crystal  symmetry  method  remark  ΔH_f [eV per atom]
InBAl6N8  P3m1  PET-MAD-S 1.6 (machine-learned potential)  -  -1.22
GaInSe3  Cc, no. 9  MACE-MPA-0 (machine-learned potential)  -  -0.57
ZnYAsS  R-3m, no. 166  r²SCAN+D3(BJ)  -  -1.38
RuCrTa2  Fm-3m, no. 225  DFT-LDA  -  -0.25
Zr2V3Al  R-3m  DFT (PBEsol)  -  -0.11
Co2NbMg  P4/mmm, no. 123  DFT (r2SCAN)  -  -0.03
Ta2Ti3VC3  P3m1  BEEF-vdW  -  -0.57
NiRu  P-3m1, no. 164  DFT (r2SCAN)  -  0.14
RbLiS  P4_2/mmc, no. 131  hybrid DFT (HSE06)  -  -0.87
V3Ti2CN4  P-6m2, no. 187  DFT (PBEsol)  -  -1.12
Mg2HgCd2S5  R3m, no. 160  DFT (PBEsol)  -  -0.86
Sn2AuPd3  P-3m1, no. 164  hybrid DFT (HSE06)  -  -0.57
SnNi5  Cmmm, no. 65  r²SCAN+rVV10  -  -0.06
Ag3CaSr2  P4/mmm, no. 123  hybrid DFT (HSE06)  doubtful: it includes the strain energy of another functional's geometry  -0.23
BaSr3Ni4Si4  I4mm  DFT (PBEsol)  -  -0.54
Cd2YSbO6  R3, no. 146  DFT-LDA  doubtful: it includes the strain energy of another functional's geometry  -2.14
Ti2CSb  R-3m, no. 166  LAK  -  -0.61
ZnPb6Se7  I4/mmm, no. 139  hybrid DFT (HSE06)  -  -0.57
TaPdIn  Cmcm  AM05  doubtful: it includes the strain energy of another functional's geometry  -0.17
Sc2SrO4  Pnma, no. 62  DFT (r2SCAN)  -  -3.66
Cu5Ge  R32, no. 155  PET-OMat-S (machine-learned potential)  -  -0.01
Ni2PdPtSi2  P4mm, no. 99  DFT (PBEsol)  -  -0.72
Be4Te3Se  Amm2  DFT (r2SCAN)  -  -0.49
CuLi4NCl2  Immm, no. 71  hybrid DFT (HSE06)  -  -1.12
Cu2MgCa3  P4/mmm, no. 123  BEEF-vdW  -  -0.09
HfPbO3  R3m, no. 160  DFT-LDA  -  -2.91
GaMg7  Fm-3m, no. 225  DFT-LDA  -  -0.03
W3N  P6_322, no. 182  r²SCAN+SOC  -  -0.01
ZnSrSeO5  C2/c, no. 15  r²SCAN+D3(BJ)-ATM  -  -1.59
CdZn2PbSe2Te2  Cm, no. 8  DFT (PBEsol)  -  -0.39
Co2AgAl  P3m1  DFT (r2SCAN)  -  0.10
TaNO  I4_1md, no. 109  MS0  -  -1.93